Compound	Symmetry	Case	Theory	Remark	Result
substitutional Ca on the Ga site near the interface of Si3N4 on the polar faces of GaN	-	Si3N4/GaN interface 1, gallium-polar (0001) orientation of the GaN, 3.0 Å into the GaN	r²SCAN	one site in one model; shallow levels aren't counted	charge state with the lowest formation energy at every Fermi level in the GaN gap -1 e
(0001) surface of β-Si3N4 bearing 6.0 NH2 and 6.0 NH per square nanometer	-	band of the rock of NH2 bonded to two Si (one mode per cell) at the reacting site before the step N-MoCl4* + NH3 → N-MoCl3(NH2)* + HCl (earlier: MoCl5 binds at N-H and loses Cl as HCl; one surface proton had also moved), cell covering 1.5 square nanometres	r2SCAN+rVV10	not checked against measurements; less sure, as it couples to atoms that were held	per-cell infrared absorption intensity for light polarized normal to the surface 6.5 km/mol
reaction C6H6* → cyclo[CCHCHCHCHCH]* + H* on Si-terminated Mo3Si(110) precovered with 17.7 Si per nm²	-	1.35 nm² of surface per periodic cell	harmonic transition-state theory on RPBE//rev-vdW-DF2	the surface itself rearranges; the layer rearranges into a lower form than its reference; the search may have missed a lower arrangement of the layer	log10 of the backward rate constant in site⁻¹ s⁻¹ at 300 °C and unit coverages 2.1
gaseous YCl2(NMe2)⁺	-	doublet, cation of: dichloro(dimethylamido)yttrium	ωB97X-D3(BJ)	-	vibrational zero-point energy 2.242 eV
Ni(CH2CHCH2)2* decomposition to Ni(CH2CHCH2)* + CH2CHCH2* on an Ni-terminated δ-Ni2Si(100) slab with axes labelled so that b < a < c	-	-	harmonic transition-state theory on RPBE//rev-vdW-DF2	-	log10 of the rate constant of the forward reaction in s⁻¹ at 200 °C 9.8; log10 of the rate constant of the forward reaction in s⁻¹ at 300 °C 10.4; log10 of the rate constant of the forward reaction in s⁻¹ at 400 °C 10.8
wurtzite AlN	-	Mg_Al–v_Al, charge -1, spin 3/2, about Cs symmetry, nucleus: N with 3 Al at 1.86 to 1.89 Å, 3.49 Å from the atom with the most spin, mean of 2 alike	HSE	-	isotropic hyperfine parameter A_iso of ¹⁴N 9.99 MHz; axial part b of the ¹⁴N hyperfine interaction (A∥ = a_iso + 2b) 11.6 MHz; ¹⁴N nuclear quadrupole coupling constant 5.09 MHz; asymmetry parameter of the electric-field-gradient (EFG) tensor 0.02; Voronoi spin population of the atom 0.762 electrons; PAW-sphere s spin population of the atom 0.020 electrons
gaseous SeMe(tBu)	-	name: (tert-butyl)(methyl)selenium	ωB97M-V//ωB97X-D3(BJ)	-	Se 4p AO contribution to the ionized MO (vertical ionization) 92 %; H 1s AO contribution to the ionized MO (vertical ionization) 5 %; RMS radius of the orbital vacated by vertical ionization 1.6 angstrom
Si(100)-(2×1), with one Cl on each dimer atom	-	etch step (*Si)2SnCl2 + HCl(g) → (*Si)SnCl3 + *SiH (HCl breaking the Sn-Si back bond; once the site has reacted with 1 Cl2; Sn in place of the reacting Si atom), 1.18 nm² cell	HSE06-D3(BJ)//r2SCAN+rVV10	includes the strain of a crowded layer; its k-points omit Γ, so the gap may be too wide	theoretical gap between the highest occupied and lowest unoccupied levels of the thin slab before reaction, including surface states 1.77 eV; E_HOMO − E_vac of the slab before reaction -6.50 eV; E_LUMO (slab, before reaction, vs. vacuum) -4.73 eV; theoretical Eg of the thin slab with adsorbed products, surface states included 1.89 eV
the gas-phase protolysis Rh(EtCp)(cod) + HCl → Rh(cod)Cl + EtCpH	-	EtCpH: 1-ethylcyclopentadiene, cod: 1,5-cyclooctadiene	PBE0-D3(BJ)//ωB97X-D3(BJ)	the same calculation in ωB97M-V missed its lab check on activation energies; the saddle lies below the separated products	activation enthalpy at 298 K relative to the separated reactants on the singlet surface 56.8 kJ mol⁻¹
Cu substituting for Al at the Σ5 (210)[001] symmetric tilt grain boundary in RuAl with the CsCl structure	-	segregation site: most compressed Al, boundary area per solute atom = 1.19 nm²	r²SCAN	not checked against measurements	bulk-to-segregation-site energy difference for the solute, substitutional in bulk RuAl as reference (negative = exothermic segregation) -0.04 eV
As vacancy with added F near the interface of Al2O3 on GaAs(001) terminated by arsenic	-	0.7 Å deep in GaAs, interface 1, top As-terminated GaAs(001)/Al2O3 interface	r²SCAN	one site in one model; includes a wider rearrangement of the stack; the defect moves or rebonds away from this site; its depth differs with its charge; not checked against measurements	binding energy relative to an isolated F atom with the Fermi level at midgap of GaAs (positive = bound) 6.41 eV; Eb vs. free F atom (EF = Ec of GaAs, > 0 if bound) 5.99 eV
amorphous Ga2O3	-	H atom (neighbours Ga at 1.61 Å (which has 3 O), Ga at 1.74 Å (4 O); nearest O at 2.20 and 2.37 Å; H at 2.18 Å) at an O vacancy holding two H (charge 0; as two H on metals; the missing O was bonded to 3 Ga; nearest metals Ga at 1.6 Å, Ga at 2.0 Å, Ga at 2.1 Å, Ga at 3.0 Å and Ga at 3.6 Å)	LAK on r2SCAN geometries	such values missed their lab check, which had only other elements; a learned potential made the glass	²H C_Q 0.103 MHz; EFG tensor asymmetry 0.12
BaTiO3 (perovskite, 8 f.u. cell, 4 Ca in place of Ba, 4 Zr in place of Ti)	-	SG P1, 1 SQS cell, unstressed	r2SCAN+rVV10	not checked against measurements	mean distance between zirconium and its coordinating neighbours 2.083 angstrom; shortest Zr–ligand distance 2.004 angstrom; effective CN of Zr atoms 5.8; maximum displacement d_max of Zr from its ideal site 0.16 angstrom; maximum displacement d_max of O from its ideal site 0.60 angstrom
a-InGaZnO (In:Ga:Zn = 3:1:2)	-	Zn atom (bonded to 4 O; 3.41 Å from the defect) at an O vacancy (charge +2; the missing O was bonded to 2 In, 1 Ga and 1 Zn; nearest metals In at 1.9 Å, Ga at 2.0 Å, In at 2.6 Å, In at 2.9 Å and Zn at 3.2 Å)	r²SCAN	such values missed their lab check; a learned potential made the glass; includes a lasting rearrangement of the glass	⁶⁷Zn quadrupolar coupling constant C_Q -24.0 MHz; EFG tensor asymmetry 0.59
product complex of the gas-phase ligand exchange NiH(tmeda)Cl + AlH3 → NiH2(tmeda) + AlH2Cl	-	triplet; tmeda: tetramethylethylenediamine	ωB97M-V//ωB97X-D3(BJ) (ωB97X-V for some structures)	not checked against measurements; a ground state's spin is unsure	H_rel (298 K, separated reactants as zero) -154.5 kJ mol⁻¹
*RhCl(PF3)2 → *Rh(PF3)2 + *Cl on Rh(111) predosed with boron to 23.5 atoms nm⁻²	-	1.57 nm² of surface per periodic cell	harmonic transition-state theory on rev-vdW-DF2	this method missed its lab check on clean surfaces' barriers; the layer has a lower arrangement that the search missed; the surface itself rearranges; the search may have missed a lower arrangement of the layer; no saddle, and the path may rise further; may be too fast, as any rise to the separated fragments isn't counted	log10 of the fraction of gas-phase collisions with the surface that lead to reaction at 300 °C 0.0
amorphous ternary oxide containing gallium and zinc in a mole ratio of 2 to 1	-	Ga atom (bonded to 4 O; 3.80 Å from the defect) at interstitial H (charge -1; as H on metal; nearest metals Zn at 1.6 Å, Ga at 1.9 Å, Ga at 2.9 Å, Ga at 2.9 Å and Ga at 3.0 Å)	r²SCAN	such values missed their lab check; a learned potential made the glass; usually not the lowest form at this charge	C_Q (e²qQ/h) of ⁷¹Ga 17.8 MHz; EFG tensor asymmetry 0.15
gaseous ReF	-	name: rhenium monofluoride	G0W0@ωB97X-D3(BJ)//ωB97X-D3(BJ)	not checked against measurements; a ground state's spin is unsure	vertical ionization energy from occupied level 7 (counted from the HOMO, degenerate levels as one) 16.0 eV; vertical ionization energy from occupied level 8 (counted from the HOMO, degenerate levels as one) 35.9 eV
zinc-blende GaAs	-	N_As–Se_As, charge 0, spin 1/2, about Cs symmetry, nucleus: As with 4 Ga at 2.44 to 2.50 Å, 2.5 Å from the atom with the most spin, mean of 2 alike	HSE	this charge is never the stable one; the cell is far too small for this state; rough, as it's sensitive to the k-mesh; the isotropic part lacks core polarization; in a test radical the isotropic part was over 25% off the all-electron value	A_iso(⁷⁵As) 176 MHz; b(⁷⁵As) (anisotropic hf term, A∥ = a + 2b) 7.08 MHz
aqueous oxidation of the Si-Si bond of Si(OH)3-SiH2PH2 (a cluster model of phosphorus-doped silicon) by HO2⁻	-	3 extra explicit H2O, [etchant] = 1 M, multistep oxidation pathway	DLPNO-CCSD(T)/CBS//B3LYP-D4 plus ωB97M-V/SMD solvation	this method missed its lab check	ΔG of the reactant complex vs. separated reactants (25 °C) -17.2 kJ mol⁻¹; Gibbs free energy of the first transition state (Si-O bond formation) relative to the separated reactants at 25 °C 23.8 kJ mol⁻¹; relative Gibbs energy of the intermediate adduct (25 °C, separated reactants taken as zero) 1.1 kJ mol⁻¹; free energy of the second transition state (Si–O bond forming, Si–Si and O–O bonds breaking, hydrogen transfer) with respect to the isolated reactants at 25 °C 15.3 kJ mol⁻¹; G(product complex) − G(separated reactants) at 25 °C -568.4 kJ mol⁻¹
freestanding (110)-oriented tetragonal Hf0.5Zr0.5O2 (P42/nmc) thin film with a thickness of 7 cation layers	-	indices in the a, b, c = 3.6, 3.6, 5.2 Å setting, Hf/Zr alternating plane by plane, adsorbate-free	r2SCAN on r2SCAN+rVV10 geometries	not checked against measurements; the film left that phase as it relaxed, and what it became depends on the search	size of the vacuum-level shift from one face to the other 0.06 eV
amorphous In-Zn oxide (In:Zn = 1:2)	-	O atom (bonded to 2 In and 2 Zn; 3.00 Å from the defect) at interstitial H (charge -1; as H on metal; nearest metals Zn at 1.7 Å, Zn at 1.8 Å, In at 2.9 Å, Zn at 3.0 Å and Zn at 3.2 Å)	LAK on r2SCAN geometries	such values missed their lab check; a learned potential made the glass; usually not the lowest form at this charge	C_Q(¹⁷O) 2.19 MHz
amorphous In-Zn oxide (In:Zn = 2:1)	-	In atom (bonded to 5 O; to 6 O without the defect; 2.74 Å from the defect) at an O vacancy holding one H (charge +1; as H on metal; the missing O was bonded to 4 In and 1 Zn; nearest metals Zn at 2.1 Å, In at 2.3 Å, In at 2.3 Å, In at 2.5 Å and In at 2.7 Å)	r²SCAN	such values missed their lab check, which had only other elements; a learned potential made the glass	nuclear quadrupole interaction constant C_Q(¹¹⁵In) 241 MHz; EFG tensor asymmetry 0.23
AlTi2N	P6_3/mmc	Mn_Ti center	r²SCAN	not checked against measurements	defect formation energy of dissolved Mn, chemical potentials fixed by bulk Mn and bulk Ti 1.79 eV
gas-phase ligand exchange MoCp2Cl2 + AlH3 → MoHCpCl2 + AlH2Cp	-	-	ωB97X-D3(BJ)	-	ΔS_rxn at 298 K and 1 bar 63.8 J/(mol K); ΔZPVE from reactants to products -1.7 kJ mol⁻¹
gaseous BH2(NiPr2)	-	name: (diisopropylamino)borane	PBE0-D3(BJ)//ωB97X-D3(BJ)	not checked against measurements	IE_ad 8.44 eV
a-SiO2 (normal density, bond-switching model)	-	one NO molecule, at one cell's bottleneck, in a ring of 7 Si and 7 O atoms, centred 2.37 Å from the nearest atom of the undisturbed glass, closest contact N to O 2.50 Å, at the transition state	r2SCAN+rVV10	the glass is a bond-switching model; the search can miss sites where the gas takes an electron or reacts; one of the path's saddles is unconfirmed, so the barrier may be too low	sum of the net Bader charges of the molecule's atoms -0.02 e; fraction of the free-molecule spin retained on the molecule 0.97; intramolecular bond distance 1.168 angstrom; greatest distance moved by any atom of the glass 0.16 angstrom; glass-network distortion energy ΔE_dist 0.10 eV
ZrSi2	Cmcm	Mo_Zr center, element-rich limits at μi = μi(pure element) or where a vacancy formation energy reaches zero, other compounds neglected	PBEsol on r2SCAN geometries	not checked against measurements	solution energy of Mo under Zr-rich conditions, relative to bulk Mo 2.18 eV; solution energy of Mo under Si-rich conditions, relative to bulk Mo -0.10 eV
acetylacetone (enol) adsorbed on hydroxylated α-Al2O3(0001), with 5.1 terminal OH and 5.1 bridging OH per nm²	-	coverage 0.73 per nm², intact	RPBE-D3//r2SCAN+rVV10	not checked against measurements; a bond of the surface opens	adsorbate binding energy Eb (more negative = stronger binding) -1.17 eV
NbN	P-6m2	Be migration by the interstitial mechanism	PBEsol on r2SCAN geometries	not checked against measurements	migration energy in the (001) plane 4.85 eV; upper bound on the migration barrier for three-dimensional diffusion 5.38 eV; formation energy of the highest transition state for Be migration, referenced to bulk Be 7.01 eV
Ge-I	-	Au_Ge center, expt. lattice, Q = -2, spin state S = 1/2, point symmetry ≈ Cs	DD-PBE0 on HSE06 geometries	sensitive to the k-mesh	total spin population on the Au atoms 0.15 electrons; total spin population on the Ge atoms 0.85 electrons
initially bare ZrN(100), after adsorbing 14.3 S per nm²	-	reaction S(g) → S(surface), 0.84 nm² cell	r2SCAN+rVV10	not checked against measurements; a rebuilt layer, which a real surface needn't reach; its electronic state is in doubt; the slab may be too thin	average ΔE of reaction over the coverage range from zero to the present coverage -4.24 eV